[DFT (PBE)] B2 CoAl (Pm-3m): volume per atom = 11.7 Å³ per atom
[DFT-LDA] TaPt2Te6 (C2/m), at 4.5 GPa: volume per atom = 23.8 Å³ per atom